Computed values

We ran r2SCAN+D3(BJ) on Pd3PtS8 in P-3m1 and found that its calculated density is 6.002 g/cm³, its mean nearest-neighbour (NN) spacing is 2.384 angstrom, its unit-cell edge length a is 7.103 angstrom, its lattice parameter c is 4.881 angstrom, its average distance between Pd and its 6 nearest neighbours is 2.393 angstrom and its average distance between Pt and its 6 nearest neighbours is 2.383 angstrom.
We ran DFT-r2SCAN on Na2P2PdPtS8 in Fmmm and found that its calculated density is 3.315 g/cm³, its mean nearest-neighbour (NN) spacing is 2.245 angstrom, its unit-cell edge length a is 10.35 angstrom, its lattice parameter b is 10.39 angstrom, its lattice parameter c is 12.40 angstrom and its average distance between Pd and its 4 nearest neighbours is 2.342 angstrom.
We ran DFT-HSE06 on N8Si3Zr3 in R-3m and found that its calculated density is 5.163 g/cm³, its mean nearest-neighbour (NN) spacing is 1.967 angstrom, its unit-cell edge length a is 5.884 angstrom, its lattice parameter c is 15.12 angstrom, its average distance between Si and its 4 nearest neighbours is 1.936 angstrom and its average distance between Zr and its 4 nearest neighbours is 2.087 angstrom.
When COZr2 in R-3m is calculated with DFT-PBEsol, the calculated density is 7.073 g/cm³, the mean nearest-neighbour (NN) spacing is 2.286 angstrom, the unit-cell edge length a is 3.259 angstrom, the lattice parameter c is 16.11 angstrom and the O-site bond length averaged over the 6 nearest neighbours is 2.367 angstrom.